NiPdSi (space group P-62m), (11-21) surface by r2SCAN meta-GGA => r2SCAN molecular adsorption energy of CO$_{2}$ -0.25 eV
orthorhombic rhodium monosilicide(011) slab by r2SCAN meta-GGA => r2SCAN molecular adsorption energy of CO$_{2}$ -0.61 eV